Calculated properties

We ran PET-MAD, in a cluster expansion on structures that the potential relaxed and DFT didn't on ReTa2 in I4/mmm and found that its cluster-expansion ordering energy based on a machine-learned interatomic potential is 123 meV atom⁻¹.